Computed values

DFT-PBEsol gives the GaVO4 (001) surface (space group C2/m) (film thickness 6.2 Å) a theoretical smallest direct gap of 2.383 eV. GW (G0W0 from r2SCAN) predicts that the tetragonal HfO2 (101) surface (film thickness 5.8 Å) has a theoretical smallest direct gap of 7.063 eV. In experiments on bulk HfO2 (phase not stated), the smallest direct gap is 5.9 eV.